Computed values

Crystal & Space group & System & Method & Result \\
\hline
MgO & Fm-3m & Fe on Mg's site, charge 0, spin 2, about C2h symmetry & r²SCAN on HSE06 geometries & combined contribution of all iron atoms to the net spin magnetisation 3.62 electrons; combined contribution of all magnesium atoms to the net spin magnetisation 0.01 electrons; combined contribution of all oxygen atoms to the net spin magnetisation 0.36 electrons \\
zinc-blende Si0.5Ge0.5 & - & iron replacing silicon, ordered alloy, q = -2, S = 2, approximately Td symmetry & HSE06 hybrid DFT & combined contribution of all iron atoms to the net spin magnetisation 3.89 electrons; combined contribution of all germanium atoms to the net spin magnetisation 0.38 electrons; combined contribution of all silicon atoms to the net spin magnetisation -0.27 electrons \\